Computed values

We ran optB88-vdW//r²SCAN+rVV10 on the reaction Hf(NMe2)4 → Hf(NMe2)3* + NMe2* (Hf(NMe2)4 = tetrakis(dimethylamido)hafnium) at a full inhibitor layer of CF3C2H4SH (bound by CF3C2H4SH → C3H4SF3* + ½ H2; 5.7 per nm²), less one molecule per cell, on clean Ru(0001) (1.57 nm² cell) (remark: not checked against measurements; a surface atom is drawn up, over an unknown barrier; from a constrained structure, not a true saddle; the reference layer relaxed to a lower form) and found that its apparent activation energy relative to the separated reactants is 5.47 eV, its activation barrier from the adsorbed state is 6.22 eV and its shift of the transition-state energy by the inhibitor, inhibited less uninhibited surface, each at its best site is 8.03 eV.
When the reaction Hf(NMe2)4 → C8H23HfN4* + H* (by C-H scission; Hf(NMe2)4 = tetrakis(dimethylamido)hafnium) at a full inhibitor layer of butyltrihydroxysilane (bound by Si(nBu)(OH)3 → SiC4H11O3* + ½ H2; 5.4 per nm²) on clean W(110) (1.48 nm² cell) is calculated with optB88-vdW//r²SCAN+rVV10 (remark: not checked against measurements; from a constrained structure, not a true saddle; includes a rearrangement of the surface; other bonds change too; the inhibitors move aside, over an unknown barrier), the apparent activation energy relative to the separated reactants is 7.88 eV, the activation barrier from the adsorbed state is 8.65 eV and the shift of the transition-state energy by the inhibitor, inhibited less uninhibited surface, each at its best site is 10.80 eV.
When the reaction O-[C3H9Si]* + HfCl4 → O-HfCl3* + [C3H9Si]Cl at a full inhibitor layer of (dimethylamino)trimethylsilane (bound by SiMe3(NMe2) + H* → SiC3H9* + C2H7N; 2.5 per nm²), less one molecule per cell, on α-cristobalite SiO2(101) with 4.9 single silanols per nm² (1.63 nm² cell) is calculated with ωB97M-V//r²SCAN+rVV10 (remark: not checked against measurements), the apparent activation energy relative to the separated reactants is 0.77 eV, the activation barrier from the adsorbed state is 2.00 eV, the reaction energy to the adsorbed products, relative to the separated reactants is -0.91 eV and the reaction energy to the fully separated products, referenced to the separated reactants is -0.23 eV.
When the reaction [C4H9O3P]H* + HfI4 → [C4H9O3P]HfI3* + HI at a full inhibitor layer of butylphosphonic acid (bound by BuPO3H2 → PC4H10O3* + ½ H2; 5.4 per nm²) on bare Cu(111) (1.48 nm² cell) is calculated with optB88-vdW//r²SCAN+rVV10 (remark: not checked against measurements; from a constrained structure, not a true saddle), the apparent activation energy relative to the separated reactants is 3.28 eV and the activation barrier from the adsorbed state is 3.80 eV.
We ran optB88-vdW//r²SCAN+rVV10 on the reaction O-[C4H12NSi]* + MoO2Cl2 → O-MoO2Cl* + [C4H12NSi]Cl at a full inhibitor layer of bis(dimethylamino)dimethylsilane (bound by SiMe2(NMe2)2 + H* → SiC4H12N* + C2H7N; 1.7 per nm²), less one molecule per cell, on a-HfO2 (6.7 OH/nm²) (1.19 nm² cell) (remark: not checked against measurements; one patch of a glass that a learned potential made) and found that its apparent activation energy relative to the separated reactants is 0.41 eV, its activation barrier from the adsorbed state is 1.91 eV, its reaction energy to the adsorbed products, relative to the separated reactants is -0.72 eV and its reaction energy to the fully separated products, referenced to the separated reactants is 0.35 eV.
When the reaction [C3H4F3S]* + Ru(tmm)(CO)3 → [C3H4F3S]Ru(tmm)(CO)2* + CO (Ru(tmm)(CO)3 = tricarbonyl(trimethylenemethane)ruthenium) at a full inhibitor layer of CF3C2H4SH (bound by CF3C2H4SH → C3H4SF3* + ½ H2; 5.6 per nm²) on pristine (100) surface of TiN (1.78 nm² cell) is calculated with optB88-vdW//r²SCAN+rVV10 (remark: not checked against measurements; from a constrained structure, not a true saddle), the apparent activation energy relative to the separated reactants is 7.80 eV and the activation barrier from the adsorbed state is 8.17 eV.
We ran r²SCAN+rVV10 on the reaction O-H* + RuCp2 → O-Ru(C5H5)* + CpH (RuCp2 = bis(cyclopentadienyl)ruthenium) on hydroxylated rutile-type SnO2(110) with 4.7 μ1-OH and 4.7 μ2-OH per nm² (1.29 nm² cell) (remark: this method missed its lab check on barriers; other bonds change too; sensitive to the slab's thickness) and found that its apparent activation energy relative to the separated reactants is 1.01 eV.
When the reaction N-[C6H12BO2]* + Hf(NMe2)4 → N-Hf(NMe2)3* + [C6H12BO2]NMe2 (Hf(NMe2)4 = tetrakis(dimethylamido)hafnium) at a full inhibitor layer of pinacolborane (bound by HBpin + H* → BC6H12O2* + H2; 1.7 per nm²) on NH2/NH-terminated amorphous Si3N4 (4.3 NH2/nm², 4.3 NH/nm²) (1.16 nm² cell) is calculated with ωB97M-V//r²SCAN+rVV10 (remark: not checked against measurements; its edge-sharing tetrahedra may be unusually reactive; one patch of a glass that a learned potential made; the slab has a lower form), the apparent activation energy relative to the separated reactants is 0.78 eV, the activation barrier from the adsorbed state is 1.77 eV, the reaction energy to the adsorbed products, relative to the separated reactants is 0.07 eV and the reaction energy to the fully separated products, referenced to the separated reactants is -0.51 eV.
When the reaction Ru(tmm)(CO)3 → Ru(tmm)(CO)2* + CO (Ru(tmm)(CO)3 = tricarbonyl(trimethylenemethane)ruthenium) at a full inhibitor layer of (dimethylamino)trimethylsilane (bound by SiMe3(NMe2) → SiC4H12N* + CH3*; 0.9 per nm²) on bare amorphous Al2O3 surface (1.11 nm² cell) is calculated with r²SCAN+rVV10 (remark: not checked against measurements; an unconfirmed saddle; one patch of a glass that a learned potential made), the apparent activation energy relative to the separated reactants is 0.75 eV, the activation barrier from the adsorbed state is 1.64 eV and the shift of the transition-state energy by the inhibitor, inhibited less uninhibited surface, each at its best site is 0.73 eV.